We ran MACE-MPA-0 (machine-learned potential) on Sr₄HfTiNb₂O₁₂ [I4/mmm] (remark: doubtful: the cell and its end members may not have kept one structure) and found that its excess enthalpy over a mechanical mixture of P4/mmm Sr₂TiNbO₆ and P4/mmm Sr₂HfNbO₆ is -0.996 meV/atom.